| Formula | Symmetry | System | Theory | Lattice constant a [Å] | Lattice constant c [Å] | Density [g/cm³] | Mean distance to the nearest neighbour [Å] | Mean distance from the V site to its 8 nearest neighbours [Å] |
|---|---|---|---|---|---|---|---|---|
| Ti3VIn2 | P4/mmm | 10 GPa | r2SCAN meta-GGA | 3.141 | 9.979 | 7.153 | 2.737 | 2.613 |